Calculated properties

Y3Ge2 (P4/mbm), (100) surface, 11.3 Å film
functional: HISS
density of states within about 0.2 eV of the Fermi energy: 0.698 states/eV per atom

germanium disulphide (I-42d, No. 122), aluminum replacing germanium, 25% Al
functional: HSE06
calculated largest gap near E$_F$: 3.149 eV
calculated HOMO-LUMO gap: 0.000 eV
total spin magnetic moment of the cell: 0.999 Bohr magnetons
maximum spin magnetic moment on a single atom: 0.140 Bohr magnetons
experimental value: undoped GeS2 (amorphous): optical gap = 3.07 eV

Zr$_{10}$NiSnSb$_4$ (C2, No. 5), neutral missing zirconium atom (15-fold site), 32-atom cell
functional: HSE06
density of states within about 0.4 eV of the Fermi energy: 0.649 states/eV per atom

CsRhSe$_2$ (R3m, No. 160)
functional: HSE06
remark: doubtful: it includes the strain energy of another functional's geometry
E$_{form}$: -0.87 eV per atom

CsAuTeSe$_2$(0 0 1) (C2/c, No. 15), 14.5 Å film
functional: PBEsol+D3
electron affinity (EA): 3.27 eV

Fe$_4$Pt$_3$Ni(1 1 0) (P4/mmm, No. 123), 3.8 Å film
functional: r2SCAN
density of states within about 0.2 eV of the Fermi energy: 0.823 states/eV per atom
spin polarisation near the Fermi level: -63.41 %
maximum spin magnetic moment on a single atom: 3.406 Bohr magnetons

Nb4InC2P (P-6m2), (11-20) surface, 8.0 Å film
functional: PBEsol
density of states within about 0.2 eV of the Fermi energy: 0.662 states/eV per atom

Y$_3$Sc$_3$C$_2$ (C2, No. 5)
functional: r2SCAN
mass density: 3.916 g/cm^3
mean NN distance: 2.354 Å
unit-cell parameter a: 6.060 Å
cell parameter along the b axis: 10.57 Å
lattice parameter c: 6.058 Å
angle between the a and c axes of the conventional cell: 111.5 °

Ta2NbRu (Fm-3m), (110) surface, 9.0 Å film
functional: PBEsol
density of states within about 0.2 eV of the Fermi energy: 0.981 states/eV per atom

BaAl$_2$Si$_2$(1 0 1) (I4/mmm, No. 139), 12.0 Å film
functional: PBEsol
mean NN distance: 2.682 Å
film thickness measured between the outermost atomic centers: 10.77 Å
shortest interatomic distance: 2.443 Å

HgAlBSnO$_6$ (R3, No. 146)
functional: SevenNet-l3i5 (machine-learned potential)
V/N: 12.5 Å³ per atom

CsCl-type ScCo(1 1 0), 10.9 Å film
functional: HSE03
magnetic moment: 0.25 μ_B/atom

Zr$_6$GaBi$_2$ (P-62m, No. 189)
functional: PBEsol
V/N: 22.1 Å³ per atom

ZrTi$_4$VN$_6$ (P1, No. 1), neutral missing titanium atom (site 3 of 4), 36-atom cell
functional: mBEEF
density of states within about 0.4 eV of the Fermi energy: 0.397 states/eV per atom

4Hb-tantalum disulphide, cadmium replacing tantalum (site 2 of 2), 1 in 12
functional: r2SCAN+SOC
remark: doubtful: it includes the strain energy of another functional's geometry
substitution energy: 3.63 eV

Sb$_3$AsS$_6$ (Pmc2$_1$, No. 26)
functional: HSE06+D3(BJ)
calculated band gap: 1.45 eV